formula & space group & case & functional & density of states within about 0.2 eV of the Fermi level [states/eV per atom] \\
\hline
Ba$_{3}$In$_{2}$Ge$_{4}$ & C2/m & - & DFT-HSE06 & 0.071 \\
W & Pm-3n & (110) surface, 15.1 Å film & r2SCAN+D3(BJ) & 0.717 \\
Rh$_{4}$Cu & I4/m & (110)-oriented surface, 4.2 Å film & DFT-PBEsol & 2.246 \\
Co$_{2}$N & P-31m & - & N12 & 0.947 \\